a test of r2SCAN+rVV10's magnetic order (no splitting calculated) gives CsLaMnSe3 in Cmcm a mean altermagnetic splitting in HSE06 of 0.000 eV.
r²SCAN gives hexagonal Ta2WB2P2 in P63/mmc a formation energy of -0.71 eV/atom.
GGA-PBE predicts that trirutile Fe2TeO6 has a net magnetic moment of 0.00 μB/atom.
r²SCAN predicts that rhombohedral NiPdO2 in R-3m has a density of 8.02 g/cm³, an energy above competing phases of 261 meV/atom and a cohesive energy of 4.24 eV/atom.
GGA-PBE gives tetragonal NdB4 in P4/mbm a bulk modulus of 175 GPa.
DD-r2SCANH with spin-orbit coupling gives triclinic CsNaAs2O6 in P1 an excess of the least direct gap over the band gap by DD-r2SCANH of 0.14 eV.
HSE gives orthorhombic Ba4In2Ti2O11 in Fmm2 a net magnetic moment of 0.00 μB/atom.
r²SCAN gives orthorhombic CuCoSeCl in I212121 a formation energy of -0.42 eV/atom.
GGA-PBE predicts that orthorhombic EuIrGe in Pnma has a formation energy of -0.67 eV/atom.
r2SCAN+U gives triclinic Co5F14 in P-1 a largest atomic moment of 3.10 μB, a magnetisation of 0.15 T and a lead of parallel spins over the best other order of -75.8 meV per magnetic atom.
a fit to the RPA's screening (on r2SCAN's bands) predicts that NaTl2LuF6 in I4/m has an inverse range of the screening of 1.29 Å⁻¹.
DD-r2SCANH gives orthorhombic NaSCN in Pnma a calculated band gap of 7.23 eV.
r2SCAN+rVV10 gives TlGe3TaO9 in P-6c2 a net magnetic moment of 0.00 μB/atom.
r2SCAN+U gives rhombohedral LaCrF6 in R-3m a volume of 12.2 Å³/atom.
r²SCAN predicts that trigonal NiMnS2 in P-3m1 has a formation energy of -0.79 eV/atom.
r²SCAN predicts that CsZnAs in P63/mmc (temperature: 300, carriers: electrons, doping: 19) has a mobility of electrons at 300 K by AMSET along the second-best axis of 71 cm²/(V s), a share of polar phonons in the pure crystal's scattering of electrons at 300 K of 99 %, a mobility with 10¹⁹ electrons per cm³ at 300 K by AMSET of 128 cm²/(V s), a conductivity with 10¹⁹ electrons per cm³ at 300 K by AMSET of 206 S/cm, an electrons' deformation potential of 1.8 eV and an electronic permittivity, as AMSET was given it of 8.4.